{"formula": "Ca₂(Se₂O₅)(SeO₃)", "sg": "P-1", "xc": "r²SCAN+rVV10", "net spin moment [μ_B/atom]": 0.00}
{"formula": "Sc5SbSe4", "sg": "Immm", "xc": "r²SCAN", "net spin moment [μ_B/atom]": 0.00}
{"formula": "Dy₃Sb₂Te", "sg": "Immm", "xc": "r²SCAN+rVV10", "remark": "4f moments left out", "net spin moment [μ_B/atom]": 0.00}
{"formula": "Na₄OBr₂", "sg": "I4/mmm", "xc": "r²SCAN+rVV10", "net spin moment [μ_B/atom]": 0.00}
{"formula": "KLa12Ag3Ge4S28", "sg": "P3", "xc": "r²SCANh", "net spin moment [μ_B/atom]": 0.00}
{"formula": "Er₃Fe₄Ge₄", "sg": "Immm", "xc": "r²SCAN", "remark": "4f moments left out", "net spin moment [μ_B/atom]": 0.00}
{"formula": "MgBe₂Se₃", "sg": "Cc", "xc": "r²SCAN+rVV10", "net spin moment [μ_B/atom]": 0.00}
{"formula": "Ba₂₄Sr₁₁AlO₃₆", "sg": "Pm", "xc": "r²SCAN0", "remark": "the magnetic order is undecided", "net spin moment [μ_B/atom]": 0.01}
{"formula": "PbY₂O₂", "sg": "I4/mmm", "xc": "r²SCAN", "net spin moment [μ_B/atom]": 0.00}
{"formula": "ErPdAs", "sg": "P6₃/mmc", "xc": "r²SCAN", "remark": "4f moments left out", "net spin moment [μ_B/atom]": 0.00}
{"formula": "SrCo₂Ga₃", "sg": "Cmcm", "xc": "r²SCAN", "net spin moment [μ_B/atom]": 0.00}
{"formula": "ordered Na₀.₁₂₅Li₂.₈₇₅NbO₄", "sg": "Cm", "xc": "HSE06", "net spin moment [μ_B/atom]": 0.00}